DFT results

At the PBE level, the (010) Au2Ba3Cu2 surface (space group Immm, orthorhombic) shows a WF of 2.29 eV.
At the r2SCAN hyperfine tensors in a cluster-correlation expansion level, the NV⁻ center with Ge at the cap site in 3C-SiC containing 1.8% ¹³C and 1.6% ²⁹Si under (+1, +1, 0)% strain shows a free-induction decay time T_2* of 0.998 µs and a Hahn-echo coherence time T_2 of 1.85 ms.
According to PBEsol, Si: silicon with 3 H added, structure 31f19c has an energy relative to the starting structure of -0.23 eV.
At the r2SCAN+rVV10 level, Ta2SeS2 (space group R3m) shows an enthalpy of formation of -1.16 eV per atom.
According to r2SCAN, the (010) surface of BaNb2O3N (space group Pmm2) (another cut) has a γ_surf of 1.60 J/m2.
According to r2SCAN, the (011) AsTeTi surface (space group Immm, orthorhombic) has a γ_surf of 0.35 J/m2.
According to GW (G₀W₀@r2SCAN), MgI (magnesium monoiodide) (space group P-3m1, trigonal) (start: r²SCAN) has a calculated band gap of 2.12 eV.
At the r2SCAN+rVV10 level, the (101) Ba2Ga2IrPt surface (space group P2_1/m, monoclinic) shows a γ_surf of 0.47 J/m2.